At the PET-OMat-S (machine-learned potential) level, InGaAlAs3 [Pmm2] shows a polycrystalline shear modulus in the Voigt-Reuss-Hill approximation of 32.39 GPa, a modulus of elasticity (Hill average) of 81.67 GPa, a Poisson's ratio (Hill) of 0.261, an empirical Vickers hardness estimate of 4.891 GPa, a polycrystalline P-wave velocity of 4.603 km/s and a speed of sound (shear waves, polycrystal) of 2.618 km/s.

At the PET-OMAD-S (machine-learned potential) level, WReO$_6$ [P4/mmm, no. 123] shows a polycrystalline shear modulus in the Voigt-Reuss-Hill approximation of 126.3 GPa, a modulus of elasticity (Hill average) of 322.5 GPa, a Poisson's ratio (Hill) of 0.276, a polycrystalline P-wave velocity of 7.548 km/s, a speed of sound (shear waves, polycrystal) of 4.197 km/s and a Debye temperature from elastic constants of 584.6 K.

According to SevenNet-0 (machine-learned potential), beta-Sn$_3$N$_4$ [P6$_3$/m, no. 176] has a polycrystalline shear modulus in the Voigt-Reuss-Hill approximation of 28.41 GPa, a modulus of elasticity (Hill average) of 78.03 GPa, an elastic stiffness coefficient c$_{11}$ of 142.7 GPa, an elastic stiffness coefficient c$_{12}$ of 91.24 GPa, an elastic stiffness coefficient c$_{13}$ of 63.31 GPa and an elastic stiffness coefficient c$_{33}$ of 206.1 GPa. Experimentally, Sn3N4 (γ, spinel, Fd-3m) has a shear modulus of 64 GPa (nanoindentation).

At the SevenNet-0 (machine-learned potential) level, BaSrPb$_2$O$_6$ [Cmmm, no. 65] shows a polycrystalline shear modulus in the Voigt-Reuss-Hill approximation of 50.03 GPa, a modulus of elasticity (Hill average) of 128.8 GPa, a Poisson's ratio (Hill) of 0.287, a polycrystalline P-wave velocity of 4.682 km/s, a speed of sound (shear waves, polycrystal) of 2.561 km/s and a Debye temperature from elastic constants of 337.4 K.

At the DFT-PBEsol level, SrMgTe$_2$ [P4/mmm, no. 123] shows a polycrystalline shear modulus in the Voigt-Reuss-Hill approximation of 23.50 GPa, a modulus of elasticity (Hill average) of 58.98 GPa, an elastic stiffness coefficient c$_{11}$ of 71.01 GPa, an elastic stiffness coefficient c$_{12}$ of 34.01 GPa, an elastic stiffness coefficient c$_{13}$ of 15.36 GPa and an elastic stiffness coefficient c$_{33}$ of 89.88 GPa.

According to PET-OMat-S (machine-learned potential), VTaNbC$_3$ [P3m1, no. 156] has a polycrystalline shear modulus in the Voigt-Reuss-Hill approximation of 183.4 GPa, a modulus of elasticity (Hill average) of 454.4 GPa, an elastic stiffness coefficient c$_{11}$ of 522.6 GPa, an elastic stiffness coefficient c$_{12}$ of 168.8 GPa, an elastic stiffness coefficient c$_{13}$ of 182.1 GPa and an elastic stiffness coefficient c$_{33}$ of 495.8 GPa.

At the DFT (LDA) level, Cs$_2$SnBr$_6$ [Fm-3m, no. 225] (constrained to the Cs$_2$SnI$_6$ lattice) shows a polycrystalline shear modulus in the Voigt-Reuss-Hill approximation of 2.47 GPa, a modulus of elasticity (Hill average) of 5.41 GPa, an elastic stiffness coefficient c$_{11}$ of 6.11 GPa, an elastic stiffness coefficient c$_{12}$ of 0.28 GPa and an elastic stiffness coefficient c$_{44}$ of 2.21 GPa.

At the PET-OMat-S (machine-learned potential) level, TaMo$_5$N$_6$ [Cm, no. 8] shows a polycrystalline shear modulus in the Voigt-Reuss-Hill approximation of 152.9 GPa and a modulus of elasticity (Hill average) of 400.5 GPa.

According to GFN1-xTB (tight binding), Al$_4$PAs$_3$ [Amm2, no. 38] has a polycrystalline shear modulus in the Voigt-Reuss-Hill approximation of 30.46 GPa and a modulus of elasticity (Hill average) of 79.51 GPa.

At the MACE-MPA-0 (machine-learned potential) level, RuCo2Pt3Ni2 [P4mm] shows a polycrystalline shear modulus in the Voigt-Reuss-Hill approximation of 102.3 GPa, a modulus of elasticity (Hill average) of 266.9 GPa, an elastic stiffness coefficient c$_{11}$ of 406.6 GPa, an elastic stiffness coefficient c$_{12}$ of 121.3 GPa, an elastic stiffness coefficient c$_{13}$ of 179.4 GPa and an elastic stiffness coefficient c$_{33}$ of 288.6 GPa.

According to PET-OMAD-S (machine-learned potential), InB$_5$N$_3$As$_3$ [Cm, no. 8] has a polycrystalline shear modulus in the Voigt-Reuss-Hill approximation of 82.78 GPa and a modulus of elasticity (Hill average) of 206.3 GPa.

According to PBEsol+D3(BJ), Cd$_2$HgSe$_3$ [P3m1, no. 156] has a polycrystalline shear modulus in the Voigt-Reuss-Hill approximation of 11.99 GPa, a modulus of elasticity (Hill average) of 33.82 GPa, an elastic stiffness coefficient c$_{11}$ of 87.68 GPa, an elastic stiffness coefficient c$_{12}$ of 57.12 GPa, an elastic stiffness coefficient c$_{13}$ of 49.39 GPa and an elastic stiffness coefficient c$_{33}$ of 83.93 GPa.

According to MACE-MPA-0 (machine-learned potential), IrV$_3$O$_8$ [C2/m, no. 12] has a polycrystalline shear modulus in the Voigt-Reuss-Hill approximation of 81.23 GPa, a modulus of elasticity (Hill average) of 216.0 GPa, a Poisson's ratio (Hill) of 0.329, a polycrystalline P-wave velocity of 7.180 km/s, a speed of sound (shear waves, polycrystal) of 3.622 km/s and a Debye temperature from elastic constants of 550.9 K.

At the PET-OMat-S (machine-learned potential) level, YAlN$_2$ [P4/mmm, no. 123] shows a polycrystalline shear modulus in the Voigt-Reuss-Hill approximation of 134.8 GPa, a modulus of elasticity (Hill average) of 322.1 GPa, an elastic stiffness coefficient c$_{11}$ of 366.7 GPa, an elastic stiffness coefficient c$_{12}$ of 58.49 GPa, an elastic stiffness coefficient c$_{13}$ of 97.40 GPa and an elastic stiffness coefficient c$_{33}$ of 341.3 GPa.

At the SevenNet-0 (machine-learned potential) level, LuZnSn [Ima2] (remark: doubtful: it relaxed to a cell whose proportions differ from the given one's by over 8%) shows a polycrystalline shear modulus in the Voigt-Reuss-Hill approximation of 10.82 GPa, a modulus of elasticity (Hill average) of 30.72 GPa, a Poisson's ratio (Hill) of 0.420, a polycrystalline P-wave velocity of 2.956 km/s, a speed of sound (shear waves, polycrystal) of 1.100 km/s and a Debye temperature from elastic constants of 132.2 K.

At the MACE-MPA-0 (machine-learned potential) level, Fe$_2$Pt$_2$Pd$_3$ [I4/mmm, no. 139] shows a polycrystalline shear modulus in the Voigt-Reuss-Hill approximation of 55.64 GPa, a modulus of elasticity (Hill average) of 150.9 GPa, an elastic stiffness coefficient c$_{11}$ of 264.2 GPa, an elastic stiffness coefficient c$_{12}$ of 91.06 GPa, an elastic stiffness coefficient c$_{13}$ of 165.1 GPa and an elastic stiffness coefficient c$_{33}$ of 199.3 GPa.